When Y6Ir2Ga (Immm) is calculated with r2SCAN, the average QTAIM charge of Y is 1.22 e, the average QTAIM charge of Ir is -2.56 e and the average QTAIM charge of Ga is -2.22 e.